crystal	symmetry	functional	result
As3Se2	R-3m	rev-vdW-DF2	total magnetic moment per atom 0.00 μB per atom
RhBe$_{16}$Sn$_{7}$Ge$_{8}$As$_{32}$	P2	HSEsol	total magnetic moment per atom 0.00 μB per atom
Sc$_{3}$SnC(310)	Pm-3m	DFT (r2SCAN)	γ$_{surf}$ 1.70 J/m^2
TaMn	Pm-3m	DFT-PBEsol	bulk modulus 260 GPa